Simulation summary

- Cu(111) (clean) vs. a-SiO2 (4.1 OH nm⁻²), initial uptake of HfI4 after the inhibitor butanethiol (100 Pa; a layer with a one-molecule gap in each cell wherever it stays), P_prec = 10 Pa: transition-state theory on rev-vdW-DF2//r2SCAN+rVV10 (no better than guessing on published processes) (remark: this method missed its lab check on sticking probabilities; first steps on ideal surfaces, not a film's selectivity; one patch of a glass that a learned potential made; the limits are for a further step that takes 1 s or no time; the reference surface relaxed to a lower form; the slab has a lower form; this approach missed its lab check on selectivity; uptake on Cu(111) is rough) lower bound on log10(r_uptake on Cu(111) / r_uptake on SiO2) at 150 °C -19.5, lower bound on log10(r_uptake on Cu(111) / r_uptake on SiO2) at 250 °C -19.1, upper bound on log10 of the uptake-rate ratio, Cu(111) to SiO2, at 150 °C -16.1, upper bound on log10 of the uptake-rate ratio, Cu(111) to SiO2, at 250 °C -14.1